Formula; System; Theory; Remark; Number of back bonds broken in the simulation cell
bixbyite-type In2O3(111) with 3.4 HF per nm² adsorbed on the clean surface; 1.78 nm² cell; r2SCAN+rVV10; a rebuilt layer, which a real surface needn't reach; 3
rearranged OH-terminated amorphous SiO2 after adsorption of 5.5 HF/nm²; 1.45 nm² cell; r2SCAN+rVV10; "a rebuilt layer, which a real surface needn't reach; one patch of a glass that a learned potential made"; 6
m-HfO2(-111), initially bare, θ(HF) = 6.9 nm⁻²; 1.31 nm² cell; r2SCAN+rVV10; a rebuilt layer, which a real surface needn't reach; 6
initially adsorbate-free β-Ga2O3(010) surface in a rearranged configuration, with O atoms replaced at an areal density of 7.3 nm⁻², each by 2 F; 1.37 nm² cell; r2SCAN+rVV10; a rebuilt layer, which a real surface needn't reach; 8
initially unpassivated molybdenum (100) surface with chlorine adsorbed to an areal density of 2.5 atoms/nm²; 0.79 nm² cell; r2SCAN+rVV10; r2SCAN+rVV10's magnetism here may be an artefact; 0.0
Si0.5Ge0.5(100)-(2×1), one H on each dimer atom, with 0.8 H nm⁻² subsequently substituted by I; 1.23 nm² cell; r2SCAN+rVV10; one random arrangement of the alloy; 0.0
initially unpassivated copper (100) surface with bromine adsorbed to an areal density of 15.8 atoms/nm²; 1.01 nm² cell; r2SCAN+rVV10; a rebuilt layer, which a real surface needn't reach; 56
hydroxylated wurtzite ZnO(0001), with 5.6 bridging OH per nm², after adsorbing 3.7 HCl per nm²; 1.08 nm² cell; r2SCAN+rVV10; "a rebuilt layer, which a real surface needn't reach; the polar slab has an unscreened field"; 11
clean p(2×2)-reconstructed Ge(100) surface with asymmetric (buckled) dimers after uptake of 0.8 HCl/nm²; 1.28 nm² cell; r2SCAN+rVV10; -; 0.0
initially clean amorphous InGaZnO4 with 3.4 adsorbed H atoms per nm²; 1.16 nm² cell; r2SCAN+rVV10; "a rebuilt layer, which a real surface needn't reach; one patch of a glass that a learned potential made"; 5
pristine rutile TiO2(110) after substitution of 2 F for each of 7.8 O/nm²; 1.15 nm² cell; r2SCAN+rVV10; "a rebuilt layer, which a real surface needn't reach; sensitive to the slab's thickness"; 4
TiN (100) surface, bare before adsorption, with 8.4 × 10¹⁴ H atoms/cm² adsorbed; 0.71 nm² cell; r2SCAN+rVV10; a rebuilt layer, which a real surface needn't reach; 4
initially bare β-Si3N4(10-10) surface at an adsorbed Cl coverage of 13.6 nm⁻²; 1.32 nm² cell; r2SCAN+rVV10; a rebuilt layer, which a real surface needn't reach; 18
initially unpassivated iridium (111) surface with nitrogen adsorbed to an areal density of 11.8 atoms/nm²; 0.76 nm² cell; r2SCAN+rVV10; -; 0.0
initially bare monoclinic ZrO2(-111), after adsorbing 0.8 HBr per nm²; 1.33 nm² cell; r2SCAN+rVV10; -; 0.0
initially bare InP(110), after adsorbing 8.2 HBr per nm²; 1.47 nm² cell; r2SCAN+rVV10; a rebuilt layer, which a real surface needn't reach; 11